DFT results

Cu3Au-type Zr₃In / r2SCAN meta-GGA / Zr 4d orbital occupancy per atom 3.1 / DOS-weighted average of E − EF over occupied Zr 4d states -1.41 eV / In 5s orbital occupancy per atom 1.1 / DOS-weighted average of E − EF over occupied In 5s states -6.29 eV / In 5p orbital occupancy per atom 2.5 / DOS-weighted average of E − EF over occupied In 5p states -2.32 eV
Sr₂Au₃Ga₄Sb (P4̄m2, tetragonal) / r2SCAN meta-GGA / Sb 5s orbital occupancy per atom 1.6 / DOS-weighted average of E − EF over occupied Sb 5s states -9.63 eV / Sb 5p orbital occupancy per atom 3.4 / DOS-weighted average of E − EF over occupied Sb 5p states -3.97 eV